DFT results

According to DFT-r2SCAN, a near-interface Si dangling bond backed by three Si, HfO2 on Si(001) (0.6 Å into the Si from interface 1, the upper (001) face of Si against HfO2, total charge 0, reaction: Si• + H2O → Si-OH + H) (remark: one path at one site in one model; the released atom ends up bonded, not free; an end point may not be fully relaxed; more than one step, with one saddle converged; not checked against measurements) has an energy of the transition state with respect to the neutral dangling bond plus free H2O of 1.21 eV. At the LC-ωPBE level, threefold-coordinated Ge atom bonded to two Ge and one O, close to the GeO2/Ge(001) interface (0.9 Å into the Ge from interface 1, total charge 0, reaction: Ge• + H2O → Ge-OH + H) (remark: one path at one site in one model; the released atom ends up bonded, not free; an end point may not be fully relaxed; more than one step, with one saddle converged; not checked against measurements) shows an energy of the transition state with respect to the neutral dangling bond plus free H2O of 2.03 eV.